First-principles data

- hydroxylated (-111) face of monoclinic-phase HfO<sub>2</sub> bearing 2.3 terminal and 2.3 bridging OH groups per square nanometer, F atom (bonded to Mo; F-Mo 1.83 Å; one of 2 alike) of intact adsorbed MoF6, coverage = 0.76/nm2: PBEsol ΔSCF on r2SCAN+rVV10 geometries (remark: its lab check passed, but had no case like this; partly dissociated, with a bond stretched by over 18%) core-level F 1s binding energy (from the vacuum level of the adsorbate-free surface, calibrated to one measured line) 690.02 eV